With DFT (r2SCAN), we obtain for Zn₂GeSe₄ in #121 a direction-averaged optical dielectric constant of 6.699 and a mean long-wavelength refractive index of 2.588.